DFT results

Formula  Symmetry  System  Method  Remark  Result
In2GaAsSb2  Cm  -  WC  -  N(E) within ~0.2 eV of EF 0.406 states/eV per atom
Au2ZnGeTe4  I-4  -  SCAN+rVV10  -  volume 28.6 Å^3/atom
Al3B2As5  Imm2, No. 44  +3% (100) biaxial strain  PBEsol  -  strain energy Es 22.02 meV atom⁻¹; mean biaxial stress (tension positive) 6.002 GPa
Ca2RhNiGe2  P-4m2  -  r²SCAN  -  intrinsic resistivity at 300 K 47.2 uOhm cm
In3Mg  I4/mmm, No. 139  in the TiIn3 lattice  AM05  -  lowest optical-branch frequency at the BZ center (negative for an imaginary mode) 79.24 cm-1
RuLiF6  P312, No. 149  +2% (11-20) biaxial strain  DD-PBE0  -  highest spin magnetic moment among all atomic sites 1.980 μB
TaNbSb2O10  Amm2  -  N12  -  average electronic part of the relative permittivity 3.613; n_avg (long-wavelength limit, mean over directions) 1.901
RuTa3  Pm-3n, No. 223  in the Mo3Ru lattice  HSEsol+SOC  -  N(E) within ~0.2 eV of EF 0.449 states/eV per atom
Co4Ca2B4ON  Cmmm, No. 65  -  BEEF-vdW  -  volume 10.5 Å^3/atom
Mg2In2O5  R3m  +1.5% uniaxial strain along [0001]  PBEsol  without LO-TO splitting  highest-frequency Γ mode without LO–TO splitting 675 cm-1
MgCu2GeTe4  I-42m  +4.5% biaxial strain in the (001) plane  MACE-MPA-0 (machine-learned potential)  -  lowest optical-branch frequency at the BZ center (negative for an imaginary mode) 49.62 cm-1
Zn6S2SeTe3  P3m1, No. 156  -  PET-OMat-S (machine-learned potential)  -  bulk elastic modulus 50 GPa